Computed values

We ran DFT (r2SCAN) on the lanthanum magnesium palladium silicide La5MgPdSi3 [Imm2, No. 44] and found that its net magnetic moment μ is 0.00 μB/atom.
When intermetallic LaCo3 [R-3m, No. 166] is calculated with DFT (PBE), the net magnetic moment μ is 0.00 μB/atom.
When the cesium sodium aluminum fluoride Cs2NaAl3F12 [R-3m, No. 166] is calculated with DFT (r2SCAN), the calculated bandgap energy is 8.15 eV.
When NaAg2SrTe4 [P4mm] (no spin) is calculated with r2SCAN+rVV10, the modulus of rigidity is 15 GPa and the Young's modulus of elasticity is 41 GPa.
When the uranium oxide UO2 [Cmce, No. 64] is calculated with hybrid DFT (HSE06), the ΔE_f is -3.80 eV per atom. In experiments on UO2 (Fm-3m), the formation enthalpy is -256.6 kcal/mol (298 K, combustion calorimetry).
We ran DFT (r2SCAN) on Heusler MnRh2Ge [Fm-3m, No. 225] and found that its net magnetic moment μ is 1.25 μB/atom. As measured, it has a saturation moment per atom of 1.16 μB (L2_1 Heusler).
When NaBiNi2O6 [P312] is calculated with DFT (r2SCAN), the volumetric mass density is 5.56 g cm⁻³, the energy relative to competing phases is 105 meV per atom and the E_coh per atom is 4.08 eV per atom.
We ran DFT (r2SCAN) on intermetallic Sc2Pt5In4 [P4/mmm, No. 123] and found that its volumetric mass density is 12.18 g cm⁻³, its energy relative to competing phases is 56 meV per atom, its E_coh per atom is 5.04 eV per atom and its electronic DOS g(E_F) is 0.43 per eV per atom.